We ran WC on ordered Mg0.5Hg0.5Se0.5Te0.5 (Pmm2) and found that its theoretical E_gap is 0.36 eV. We ran HSE06@PBE on Zr2PbBaO6 (Pmm2) (+2% (001) biaxial strain) and found that its theoretical E_gap is 4.67 eV. When Al2InAs3 (P3m1) is calculated with PBE0@PBE, the theoretical E_gap is 2.25 eV. When ZrRb4Se4 (P-43m) (-1% (110) biaxial strain) is calculated with HSE06@PBE, the theoretical E_gap is 3.65 eV. When TaPBr (P-6m2) is calculated with DFT (PBE), the theoretical E_gap is 0.00 eV. When AlAg2Li (Fm-3m) (keeping the LiAg2In lattice) is calculated with DFT (PBEsol), the theoretical E_gap is 0.00 eV. We ran HSE06@PBE on Cd6SeSTe4 (C222) and found that its theoretical E_gap is 1.21 eV. When ordered In0.25Al0.75As (Amm2) (-1% (010) biaxial strain) is calculated with PBE0@PBE, the theoretical E_gap is 2.51 eV. When ordered Sn1.5Si0.5C (P3m1) (pressure: 3 GPa) is calculated with DFT (PBE), the theoretical E_gap is 0.00 eV. We ran DFT (PBEsol) on AuPtEu2 (Fm-3m) (+2.4% (001) biaxial strain) and found that its theoretical E_gap is 0.00 eV. We ran DFT (PBE) on CoAg3 (P-6m2) (+2% biaxial strain in the (0001) plane) and found that its theoretical E_gap is 0.00 eV. We ran HSE03 on HfSeTe (P6_3mc) and found that its theoretical E_gap is 0.49 eV.